First-principles data

compound	space group	functional	result
Cu2MgCaGe2	P-3m1	r2SCAN	ρ × λ (worst axis) 17.2 ×10⁻¹⁶ Ω m²
Mn5Nb4Ti	P4/mmm	r2SCAN	PDOS(EF) of titanium 3d orbitals per eV per atom of Ti 0.18; PDOS(EF) of niobium 4d orbitals per eV per atom of Nb 0.15; PDOS(EF) of manganese 3d orbitals per eV per atom of Mn 0.39
IrMnLi4O6	C2	r2SCAN+U	mean Mn spin magnetic moment including the spin polarization it induces 3 μB; mean Ir spin magnetic moment including the spin polarization it induces 1 μB
Sr4TeSe3	P2/c	r2SCAN+rVV10	Bader volume averaged over Sr sites 19.8 Å³; Bader volume averaged over Te sites 49.8 Å³; Bader volume averaged over Se sites 42.4 Å³